Calculated properties

Ru(0001), with a quarter layer of O in hcp hollows (2×2), Zn atom (bonded to 2 C, and to Ru of the surface) of intact adsorbed ZnEt2, coverage 0.57 per nm²
functional: r²SCAN+rVV10
remark: at best metastable, as a reacted form is lower
shortest bond length Zn-C: 1.95 Å
longest bond length Zn-C: 1.97 Å
bond length Zn-Ru (to the surface): 2.95 Å
height above the adsorbate-free surface's top heavy atom: 1.8 Å